* monoclinic Ag5Ba2S6Y in C2/m, no. 12: DFT-r2SCAN theoretical band gap 1.6 eV
* orthorhombic Al6Mn, Al/Mn site exchange, charge: 0: DFT-r2SCAN energy to exchange two nearby atoms 1.29 eV
* tetragonal zinc aluminum telluride in I-4, no. 82, vacant tellurium site (VTe): DD-RSH-CAM transition level above valence band (+2/0) 0.78 eV, transition level below conduction band (+2/0) 1.92 eV, transition level above valence band (0/-2) 1.89 eV, transition level below conduction band (0/-2) 0.81 eV
* trigonal platinum ditelluride in P-3m1, no. 164, (0001) slab, Te termination above Pt: r2SCAN+rVV10 cleavage energy 33.2 meV/Å², tensile surface stress averaged over directions 1.0 N/m